Simulation summary

Crystal & Symmetry & Case & Method & Result \\
\hline
Co$_{2}$CuSi$_{2}$ & P4/mbm & - & PBEsol & near-Fermi-level density of states (DOS, window half-width ≈ 0.2 eV) 0.307 states/eV per atom; Hill shear modulus 94.42 GPa; aggregate Young's modulus Y (VRH) 247.4 GPa; elastic stiffness c11 315.6 GPa; elastic stiffness c12 190.1 GPa; elastic stiffness c13 130.8 GPa \\
ScWF$_{6}$ & Fm$\bar{3}$m & - & HSE06 & near-Fermi-level density of states (DOS, window half-width ≈ 0.2 eV) 1.305 states/eV per atom \\
HfGeAs & P4/nmm & - & rSCAN & near-Fermi-level density of states (DOS, window half-width ≈ 0.2 eV) 0.321 states/eV per atom \\
In$_{4}$BAs$_{4}$Sb & R3m & - & r2SCAN & near-Fermi-level density of states (DOS, window half-width ≈ 0.2 eV) 0.067 states/eV per atom \\
Ti$_{2}$MoCu & P4/mmm & at the lattice parameters of Ti$_{2}$MoAl & HSE06 & near-Fermi-level density of states (DOS, window half-width ≈ 0.2 eV) 0.708 states/eV per atom; average electron speed at the Fermi level 4.219 10⁵ m/s \\
TiGa$_{2}$Al & I$\bar{4}$m2 & - & r2SCAN & near-Fermi-level density of states (DOS, window half-width ≈ 0.2 eV) 0.344 states/eV per atom; average electron speed at the Fermi level 5.862 10⁵ m/s; polarization-averaged intraband plasma energy 4.702 eV; ω$_{p}$ (basal plane) 4.873 eV; unscreened plasma frequency along c 4.341 eV; ⟨ρλ⟩ (orientational average) 14.30 10⁻¹⁶ Ω m² \\
MgTi$_{4}$AlC$_{2}$ & P$\bar{6}$m2 & at the lattice parameters of MgV$_{4}$AlC$_{2}$ & r²SCAN+SOC & near-Fermi-level density of states (DOS, window half-width ≈ 0.2 eV) 0.545 states/eV per atom \\
HfAg2In & F-43m & - & PBEsol & near-Fermi-level density of states (DOS, window half-width ≈ 0.2 eV) 0.488 states/eV per atom; average electron speed at the Fermi level 4.960 10⁵ m/s; Hill shear modulus 23.58 GPa; aggregate Young's modulus Y (VRH) 66.19 GPa; elastic stiffness c11 119.6 GPa; elastic stiffness c12 111.4 GPa \\
Na$_{2}$NiO$_{2}$ & R$\bar{3}$m & at the lattice parameters of Ag$_{2}$NiO$_{2}$ & r2SCAN & near-Fermi-level density of states (DOS, window half-width ≈ 0.2 eV) 0.406 states/eV per atom; spin polarisation of the electronic states near the Fermi level 79.83 %; largest atomic spin magnetic moment 1.203 μB \\
CaLaAuCu & P3m1 & - & r²SCAN+SOC & near-Fermi-level density of states (DOS, window half-width ≈ 0.2 eV) 0.887 states/eV per atom; average electron speed at the Fermi level 2.770 10⁵ m/s \\
Ti$_{2}$VAu & P4$_{2}$/mmc & - & optB88-vdW & near-Fermi-level density of states (DOS, window half-width ≈ 0.2 eV) 0.861 states/eV per atom \\
Ti$_{2}$VPt & P4/mmm & - & HSE06 & near-Fermi-level density of states (DOS, window half-width ≈ 0.2 eV) 0.649 states/eV per atom; average electron speed at the Fermi level 4.353 10⁵ m/s; Hill shear modulus 61.93 GPa; aggregate Young's modulus Y (VRH) 167.4 GPa; elastic stiffness c11 235.6 GPa; elastic stiffness c12 193.9 GPa \\